{"formula": "Cs3La3PuTe8", "sg": "No. 166", "xc": "r²SCAN+rVV10", "convex hull distance ΔE_hull [meV/atom]": 57, "E_coh [eV atom⁻¹]": 4.18, "calculated density [g/cc]": 5.14, "SOC-corrected formation energy [eV atom⁻¹]": -1.598}